Simulation summary

Crystal & Case & Theory & Remark & Thermodynamically stable charge state for all Fermi levels in the Si0.75Ge0.25 gap [e] \\
\hline
interstitial O near the SiO2/Si0.75Ge0.25(001) interface, with the Si0.75Ge0.25 strained to Si & 0.9 Å into the Si0.75Ge0.25 from interface 2, bonded to 2 Si at charge 0 & hybrid DFT (HSE06) & one site in one model; shallow levels aren't counted; the defect moves or rebonds away from this site & 0.00 \\
B on Si's site near the interface of pseudomorphic Si0.75Ge0.25 on Si(001) & 2.1 Å into the Si0.75Ge0.25 from interface 1, at a site bonded to 4 Si & hybrid DFT (HSE06) & one site in one model; shallow levels aren't counted & -1 \\
O vacancy decorated with 2 H atoms in the interfacial region of HfO2/SiO2 on Si0.75Ge0.25(001) strained to Si & 0.9 Å into the amorphous SiO2 from interface 1, the upper (001) face of Si0.75Ge0.25 against SiO2 & DFT (r2SCAN) & one site in one model; shallow levels aren't counted & 0.00 \\